| Compound | Symmetry | Case | Theory | Result |
|---|---|---|---|---|
| monoclinic Mg2MnRuN4 | P2/m | - | DFT-r2SCAN | volume 9.5 Å³/atom |
| tetragonal WTc2O7 | I-4m2 | (101) facet | DFT-r2SCAN | surface energy 0.82 J/m2 |
| L12 TiPt3 | Pm-3m | - | DFT-r2SCAN | bulk modulus 259 GPa |
| monoclinic InNbS4 | P2/c | treated as non-magnetic | r²SCAN+rVV10 | energy of formation -0.82 eV/atom |